{"formula": "Al8Te3Se3S2", "sg": "Pm", "xc": "PBE+D3(BJ)", "mean atomic volume [Å3/atom]": 26}